Formula; Symmetry; Case; Theory; Surface energy per unit area [J m-2]
neodymium copper silicide NdCu2Si2; I4/mmm; (103) surface plane; DFT-r2SCAN; 1.4
barium lanthanum copper telluride BaLaCuTe3; Cmcm; (011) surface plane; DFT-r2SCAN; 0.4